Computed values

## otherwise H-covered Si(001)-2×1, band of the scissor of SiH2 bonded to Cl and Si (one mode per cell) at the reacting site after the step SiH2Cl2(g) → SiH2Cl* + Cl* (at the two atoms of one dimer (bare Si and bare Si)), 2.4 nm² cell
rev-vdW-DF2 results
remark: the product may have lower forms
ν̃_harm: 895 cm^-1